[r²SCAN] HfO2 (hafnium oxide) in C2/m: average distance between Hf and its 6 nearest neighbours = 2.089 angstrom
[HSE06+D3] HfZr2S4Se2 in Cm: average distance between Hf and its 6 nearest neighbours = 2.575 angstrom, average distance between Zr and its 6 nearest neighbours = 2.597 angstrom